Simulation summary

Sc6Sb2As3Te [C2/m, monoclinic], neutral scandium-on-antimony antisite, 36-atom cell, μi = μi(pure element) | TM (remark: doubtful: it includes the strain energy of another functional's geometry) | defect formation energy: 3.71 eV
Hf3SnN2 [P6_3/mmc, hexagonal], neutral hafnium vacancy (3-fold site), 36-atom cell, μi = μi(pure element) | vdW-DF3-opt2 (remark: doubtful: it includes the strain energy of another functional's geometry) | defect formation energy: 2.18 eV
RuPtZnAl [F-43m, cubic], neutral aluminum-on-ruthenium antisite, 32-atom cell, μi = μi(pure element) | BEEF-vdW (remark: doubtful: it includes the strain energy of another functional's geometry) | defect formation energy: 0.69 eV
Ir3Ni5Si8 [Cm, monoclinic], neutral iridium vacancy (6-fold site), 32-atom cell, μi = μi(pure element) | PET-OMat-S (machine-learned potential) | defect formation energy: 2.41 eV
W3MoS3Se5 [P3m1], neutral S vacancy (site 2 of 3), 36-atom cell, from the pure elements | rev-vdW-DF2 | defect formation energy: 3.68 eV
Zr3Mn2Au [P4/mmm, tetragonal], neutral manganese-on-zirconium antisite (13-fold site), 24-atom cell, μi = μi(pure element) | DFT-r2SCAN (remark: doubtful: the cells may be in different spin or electronic states, so their differences needn't come from the stated change) | defect formation energy: -0.88 eV
MgPd5Te [P4/mmm, tetragonal], neutral tellurium vacancy, 28-atom cell, μi = μi(pure element) | mBEEF (remark: doubtful: it includes the strain energy of another functional's geometry) | defect formation energy: 3.85 eV
ZrHgS2 [R-3m, rhombohedral], neutral mercury-on-zirconium antisite, 28-atom cell, μi = μi(pure element) | DFT-r2SCAN (remark: doubtful: it includes the strain energy of another functional's geometry) | defect formation energy: 5.32 eV
HfSn2SiO8 [Immm, orthorhombic], neutral oxygen vacancy (next to 1 Si), 24-atom cell, μi = μi(pure element) | DFT-PBEsol | defect formation energy: 3.82 eV
HfFePtAl [F-43m], neutral Hf-on-Al antisite, 32-atom cell, from the pure elements | r2SCAN+rVV10 | defect formation energy: 0.62 eV
Pd7Cu4In [P-1, triclinic], neutral palladium vacancy (site 2 of 4), 24-atom cell, μi = μi(pure element) | MACE-MPA-0 (machine-learned potential) | defect formation energy: 1.25 eV
Au5Cu3Sn8 [P3m1, trigonal], neutral gold interstitial, 48-atom cell, μi = μi(pure element) | PET-OMat-S (machine-learned potential) | defect formation energy: -0.05 eV